DFT results

[PBE+rVV10L] Ti6MoWC2N2 in C2 (remark: doubtful: it includes the strain energy of another functional's geometry): ΔE_mix vs. Imm2 Ti₃WCN and Imm2 Ti₃MoCN = -0.414 meV/atom